HSE06 run on Pd3Sn2Te2 (space group P2_1/c) finished: theoretical VBM–CBM gap = 0.00 eV